Compound & Case & Theory & Remark & Hf 4f7/2 binding energy shift relative to the substrate peak [eV] \\
\hline
bare monoclinic HfO2(-111) & surface Hf atom (bonded to 6 O, and to F of the adsorbate; 1.6 Å below the adsorbate-free surface's top heavy atom; one of 3 alike) beside the adsorbed product of the step WF5* → WF4* + F* (earlier: WF6 dissociates at its bond to F), coverage 0.76 per nm² & HSE06 ΔSCF on r²SCAN+rVV10 geometries & its lab check passed, but had no case like this; the product may have lower forms; less sure for a transition metal in a compound & 0.25 \\